Simulation summary

CH₃CHCH* → CH₃CCH* + H* on Hf/N-terminated HfN(100)
functional: rev-vdW-DF2
remark: the program warned about an electronic state
C-H distance in the transition state (breaking bond): 1.61 Å
magnitude of the transition state's imaginary frequency (rigid slab): 754 cm-1
net Bader charge on the adsorbate in the transition state: -1.37 e
zero-point correction to the forward barrier: -0.16 eV